First-principles data

## Cl on the Si site at the tetragonal MoSi2(110)/O-terminated α-quartz SiO2(0001) coincidence interface, 1 solute per 1.59 nm², 9:7 surface unit cell match, twist angle 19°, SiO2 strain 4.4% and 4%
r²SCAN results
remark: not checked against measurements; an idealized interface, with no sites tried inside the SiO2; the partner has distorted; the fracture surfaces are metastable; the conductor would break within itself first; the bare oxygen-rich face may have a lower form
E_seg,FS (substitutional site in bulk MoSi2, solute on the MoSi2 fracture surface, negative if favourable): -6.40 eV